First-principles data

crystal  system  theory  remark  result
bare Ru(0001) vs. methylated amorphous SiO2 standing in for SiOCH, σ(Si-CH3) = 2.8 nm⁻², σ(OH) = 1.4 nm⁻²  initial uptake of (1-ethyl-1,4-cyclohexadiene)(ethylbenzene)ruthenium after the inhibitor butylphosphonic acid (100 Pa; a full layer wherever it stays), P_prec = 10 Pa  transition-state theory on rev-vdW-DF2//r2SCAN+rVV10 (no better than guessing on published processes)  this method missed its lab check on sticking probabilities; first steps on ideal surfaces, not a film's selectivity; one patch of a glass that a learned potential made; the limits are for a further step that takes 1 s or no time; the slab may have a lower form; this approach missed its lab check on selectivity; uptake on Ru(0001) may be too low; uptake on SiOCH may be too low  lower bound on the base-10 logarithm of the uptake rate on Ru(0001) relative to SiOCH at 150 °C -61.5; lower bound on the base-10 logarithm of the uptake rate on Ru(0001) relative to SiOCH at 250 °C -49.3; orders of magnitude by which uptake on Ru(0001) is faster than on SiOCH at 150 °C, upper limit -57.4; orders of magnitude by which uptake on Ru(0001) is faster than on SiOCH at 250 °C, upper limit -43.4
the gas-phase dissociative ionization e⁻ + InMe3(OMe2) → InMe2(OMe2)⁺ + CH3 + 2 e⁻  -  PBE0-D3(BJ)//ωB97X-D3(BJ)  not checked against measurements  thermochemical threshold at 0 K 7.72 eV
gas-phase reaction In(NEtMe)3 → InH(NEtMe)2 + MeN=CHMe  -  transition-state theory on ωB97M-V//PBE0-D3(BJ)  not checked against measurements  log10 of the high-pressure-limit rate constant in s⁻¹ at 200 °C -2.6; log10 of the high-pressure-limit rate constant in s⁻¹ at 300 °C 0.1; log10 of the high-pressure-limit rate constant in s⁻¹ at 400 °C 2.1
the aqueous equilibrium [Bi(NH3)(H2O)7]³⁺ + NH3 ⇌ [Bi(NH3)2(H2O)6]³⁺ + H2O  -  ωB97M-V/SMD//B3LYP-D4 with 12 explicit outer waters  this method missed its lab check; the method's mean absolute error on like measurements is 1.8 log units  decadic logarithm of the complexation constant at 25 °C 2.5; standard-state reaction Gibbs free energy (25 °C) -14.4 kJ/mol
Sr-doped m-HfO2 (P21/c), 3.12 cat% Sr, with 1.56% compensating O vacancies  -1% biaxial strain relative to the polar phase's (001) plane, lowest-energy orientation for this phase, one Hf31SrO63 SQS cell  GGA-PBEsol  not checked against measurements  mean static k value at fixed strain 17.9; static ε_zz at fixed strain, z along the film normal, the long axis along z and the twofold axis normal to z 15.3; average ion-clamped dielectric constant ε_∞ 4.93; lowest principal static dielectric constant at constant strain 15.0; intermediate principal static dielectric constant at constant strain 19.0; maximum principal static dielectric constant, strain-clamped 19.6
H2O2 on the 2×1 reconstructed Si(100) surface terminated by one F per dimer atom  coverage 0.85 per nm², reacted: split into 2 × OH (on Si), 1 O-O bond opened  HSE06-D3//r2SCAN+rVV10  not checked against measurements; other products may be lower  reactive adsorption energy relative to the gas-phase molecule (negative = exothermic) -5.77 eV
aqueous cleavage of the Si-O bond of Si(OH)2-O in the ring Si(OH)2O(SiH2O)4 (a cluster model of SiO2) by OH⁻  3 additional explicit water molecules, 1 M etchant, associative mechanism  ωB97M-V/SMD//B3LYP-D4  this method missed its lab check  Gibbs energy change ΔG for forming the prereaction complex from the separated reactants at 25 °C -27.4 kJ/mol; ΔG‡(TS1) vs. separated reactants (Si–O formation + H transfer, 25 °C) 34.1 kJ/mol; free energy of the adduct intermediate relative to the isolated reactants at 25 °C -8.5 kJ/mol; free energy of the second transition state (Si–O bond breaking) relative to the isolated reactants at 25 °C 17.1 kJ/mol; Gibbs free energy of the product complex relative to the separated reactants at 25 °C -29.3 kJ/mol
aqueous acid–base equilibrium [Cu(C2H3O2)(H2O)] ⇌ H⁺ + [Cu(C2H3O2)(OH)]⁻  ligand, in any protonation state: acetate  r2SCAN-D4/SMD//B3LYP-D4 with no outer waters and a literature proton hydration energy  the same calculation in ωB97M-V/SMD missed its lab check; the method's mean absolute error on like measurements is 4.0 log units  pKa value at 25 °C 7.5
bare (100) face of TiN  surface Ti atom (bonded to 5 N, and to O of the adsorbate; 0.1 Å above the adsorbate-free surface's top heavy atom; one of 2 alike) beside intact adsorbed MoO2Cl2, adsorption density 0.86 nm⁻²  r2SCAN+rVV10  -  shortest Ti-N bond distance 2.11 Å; length of the longest titanium–nitrogen bond 2.26 Å; distance from surface Ti to the bonded O atom of the adsorbate 1.92 Å
beta-trisilicon tetranitride  Zn_i  HSE  a lower state may be missing; this method missed its lab check  highest stable defect charge state 2 e; lowest stable charge state q -2 e
amorphous InGaZnO4 with 6.9 OH per nm²  reaction [C4H9S]* + Hf(NMe2)4 → NMe2* + [C4H9S]Hf(NMe2)3 (Hf(NMe2)4 = tetrakis(dimethylamido)hafnium) at a full inhibitor layer of butanethiol (bound by BuSH + OH* → C4H9S* + H2O; 5.2 per nm²), 1.16 nm² cell  HSE06-D3(BJ)//r2SCAN+rVV10  not checked against measurements; one patch of a glass that a learned potential made; the separated products may be too high; the slab has a lower form  reaction energy from the separated reactants to the separated products 1.20 eV
gaseous AlH3(NCMe)  name: (acetonitrile)trihydridoaluminium  ωB97X-D3(BJ)  -  zero point energy (ZPE) 1.844 eV